First-principles data

[HSE06] monoclinic Se5 Sr1 Y4 (space group C2/m): theoretical energy gap = 0.00 eV
[OFR2] hexagonal ordered Al0.125Ga0.875B2 (space group P6/mmm): DOS near E_F (about ±0.4 eV) = 0.160 states/eV per atom
[sX-LDA] Rb2Te5 (space group C2/m), (110) surface, 13.5 Å film: electron affinity χ = 2.90 eV
[HSE06] tetragonal Ga3 Ir2 Pd1(110) surface (space group P4/mmm), d_slab = 4.1 Å (remark: doubtful: it includes the strain energy of another functional's geometry): specific surface energy = 1.76 J/m²